Simulation summary

Pd₂AuZn (P4/mmm), neutral Au_Zn, calculated in a cell of 32 atoms by BEEF-vdW -> N(E) within ~0.4 eV of EF 0.272 states/eV per atom
Y₂Ni₃TiGe₄ (P4̄m2) by DFT-LDA -> N(E) within ~0.4 eV of EF 0.533 states/eV per atom
ZrB₂ (P3̄m1), Mo_Zr, on 1 of 18 sublattice sites by HSE06 hybrid DFT -> N(E) within ~0.4 eV of EF 0.132 states/eV per atom
CaIrO3 (P6322), S substituting for O, 1 in 18 by HSE06 hybrid DFT -> N(E) within ~0.4 eV of EF 0.318 states/eV per atom